NpOSe (space group P4/nmm, No. 129); r²SCAN; elongation of the equilibrium morphology 1; proportion of the equilibrium particle surface occupied by the dominant facet type 63 %; weighted surface energy of the Wulff shape 0.59 J m-2
ZnIrF₆ (space group R3̄, No. 148); r²SCAN; elongation of the equilibrium morphology 1.12; flatness of the equilibrium crystal shape 1; proportion of the equilibrium particle surface occupied by the dominant facet type 99 %; weighted surface energy of the Wulff shape 0.34 J m-2; formation energy at a particle size of 5 nm -1.975 eV atom⁻¹; sphericity (Wulff construction) 0.81
Eu₂H₂S (space group P3̄m1, No. 164); r²SCAN; elongation of the equilibrium morphology 1; flatness of the equilibrium crystal shape 1.06; proportion of the equilibrium particle surface occupied by the dominant facet type 84 %; weighted surface energy of the Wulff shape 0.52 J m-2; formation energy at a particle size of 5 nm -1.285 eV atom⁻¹; sphericity (Wulff construction) 0.84
perovskite NdRhO₃ (space group Pnma, No. 62); r²SCAN; elongation of the equilibrium morphology 1.01; flatness of the equilibrium crystal shape 1.03; weighted surface energy of the Wulff shape 1.70 J m-2; formation energy at a particle size of 5 nm -2.190 eV atom⁻¹; sphericity (Wulff construction) 0.94
Pr₄Zn₂P₂O₅ (space group R3̄m, No. 166); r²SCAN; elongation of the equilibrium morphology 1
Sr3ErRhO6 (space group R-3c); r²SCAN; elongation of the equilibrium morphology 1.72; flatness of the equilibrium crystal shape 1; proportion of the equilibrium particle surface occupied by the dominant facet type 55 %; weighted surface energy of the Wulff shape 1.20 J m-2; formation energy at a particle size of 5 nm -2.712 eV atom⁻¹; sphericity (Wulff construction) 0.90
LiPmF₄ (space group I4₁/a, No. 88); r²SCAN; elongation of the equilibrium morphology 1.27; flatness of the equilibrium crystal shape 1; weighted surface energy of the Wulff shape 0.65 J m-2; formation energy at a particle size of 5 nm -3.971 eV atom⁻¹